Crystal; Symmetry; System; Theory; Remark; Surface energy [J/m^2]
hexagonal Ta36AuSi17C18; P-6m2; (0001) slab; DFT-r2SCAN; -; 2.37
trigonal Ba3MgSi2O8; P-3m1; (10-10) slab; DFT-r2SCAN; -; 1.03
orthorhombic MgCd2Se2S; Cmc2_1; (110) slab; r2SCAN+rVV10; -; 0.51
TiSb2; Pnma; (102) surface; r2SCAN+rVV10; -; 0.98
wurtzite-derived beryllium silicon nitride; -; (100) slab; DFT-r2SCAN; -; 2.62
triclinic Bi12RhTa2ReO28; P1; (110) slab; DFT-r2SCAN; perhaps lowered by a distortion; 0.56
Li2CdSiTe4; C2/m; (40-1) surface; r2SCAN+rVV10; perhaps lowered by a distortion; 0.27
monoclinic NaCaBiMoO6; P2_1; (20-1) slab; DFT-r2SCAN; -; 0.31
AgInSiSe4; I-4; (101) surface; DFT-r2SCAN; may be polar; 0.43
HfSi; Cmcm; (111) surface; DFT-PBEsol; -; 1.78
SnO(SO4); Pnna; (011) surface; DFT-r2SCAN; may be polar; 0.84
monoclinic B2SO6; P2_1/c; (011) slab; r2SCAN+rVV10; -; 0.32
orthorhombic CeNi3; Pmma; (100) slab, NM calculation; r2SCAN+rVV10; -; 1.90
tetragonal Zn4Sb2Te3; I4_1/amd; (103) slab; r2SCAN+rVV10; -; 0.50
trigonal Sc3Sn4N2; P-3m1; (0001) slab; r2SCAN+rVV10; -; 0.42
SrCoAl4; Pmma; (001) surface, no spin; DFT-r2SCAN; -; 0.93
monoclinic Rh5Bi8; C2/m; (312) slab; r2SCAN+rVV10; -; 0.84
orthorhombic SrCo2O4; Pnma; (011) slab, NM calculation; DFT-r2SCAN; -; 1.43
orthorhombic LiBiCuSbS4; Pmn2_1; (110) slab; r2SCAN+D4; -; 0.46
cubic In3(PO4)2; I-43d; (110) slab; DFT-r2SCAN; may be polar; 0.84
tetragonal CaSc2O; P4/nmm; (001) slab; DFT-r2SCAN; -; 0.65
tetragonal Mn3Co4Al; I4/mmm; (116) slab; DFT-r2SCAN; -; 2.42
cubic IrBi2; Pa-3; (100) slab; DFT-r2SCAN; -; 0.43
PbSb2O6-type strontium metaantimonate; P-31m; (10-11) slab; r2SCAN+rVV10; -; 1.13
orthorhombic KZr14S12; Cmmm; (001) slab; DFT-r2SCAN; -; 0.27
Bi2Sn4SiO13; C2/c; (100) surface; r2SCAN+rVV10; -; 0.38
orthorhombic thallium oxalate; Pbam; (211) slab; r2SCAN+rVV10; -; 0.30
monoclinic niobyl phosphate; -; (10-1) slab; DFT-r2SCAN; -; 1.07
YSb3Se6; P21/m; (10-2) surface; r2SCAN+rVV10; -; 0.28
AgHBrF; Cmc21; (110) surface; r2SCAN+rVV10; -; 0.27
trigonal SnGe2; P-3m1; (11-23) slab; DFT-r2SCAN; -; 0.98
cubic Y2PdPb6; Fm-3m; (210) slab; DFT-r2SCAN; -; 0.13